Simulation summary

Within PBEsol+U, CuAgB2S4 (space group I-4) (-1.2% biaxial strain in the (100) plane) is found to have a strain energy of 2.012 meV atom⁻¹ and a mean biaxial stress (tension positive) of -1.763 GPa.